At the r²SCAN+rVV10//rev-vdW-DF2 level, the (100) surface of CuAl in C2/m (outer planes as cut: Cu/Al/Al/Cu at depths of 0.0/0.9/1.2/1.3 Å, axes: 12.1 × 4.1 × 6.9 Å) (remark: not checked against measurements) shows a surface energy per unit area of 2.0 J/m^2.
At the r²SCAN ΔSCF on r²SCAN+rVV10 geometries level, a surface Hf atom (bonded to 6 O, and to Cl of the adsorbate; 1.6 Å below the adsorbate-free surface's top heavy atom) beside intact adsorbed SiMe3Cl on hydroxylated monoclinic HfO₂(-111) surface (2.3 terminal OH/nm², 2.3 bridging OH/nm²) (coverage 0.76 per nm²) (remark: its lab check passed, but had no case like this; at best metastable, as a reacted form is lower; less sure for a transition metal in a compound) shows a Hf 4f7/2 binding energy shift relative to the substrate peak of 0.29 eV, a Hf 4f7/2 BE shift from the substrate line (initial-state part only) of 0.23 eV and a final-state (screening) contribution to the Hf 4f7/2 binding energy shift from the substrate line of 0.06 eV.
At the r²SCAN+rVV10 level, a 3-layer stack of WSe2 in AbA CaC AbA stacking (sites lettered from the bottom, anions in capitals) (remark: not checked against measurements) shows a mean electrostatic potential at the atomic positions in layer 2 referenced to that in layer 1 (bottom layer counted first) of 53.2 mV, an interlayer electron transfer from layer 1 up to layer 2 of -1.50 ×10¹² cm⁻², a mean electrostatic potential at the atomic positions in layer 3 referenced to that in layer 2 (bottom layer counted first) of -53.2 mV and an interlayer electron transfer from layer 2 up to layer 3 of 1.50 ×10¹² cm⁻².
At the ωB97M-V//ωB97X-D3(BJ) level, the gas-phase dissociation TeCl(NHMe) → Te(NHMe) + Cl (remark: not checked against measurements) shows an energy required to break the bond at T = 0 K of 2.76 eV.